Simulation summary

crystal & case & theory & remark & ¹⁷O C_Q [MHz] & asymmetry parameter η of the electric field gradient tensor \\
\hline
amorphous InGaZnO4 (cooled at 3 K/ps) & O atom (bonded to 1 In, 1 Ga and 1 Zn; 3.63 Å from the defect) at interstitial H (charge -1; as H on metal; nearest metals Ga at 1.7 Å, Zn at 1.8 Å, Ga at 2.5 Å, In at 2.9 Å and In at 3.2 Å) & r2SCAN & such values missed their lab check; a learned potential made the glass; usually not the lowest form at this charge & -4.88 & 0.76 \\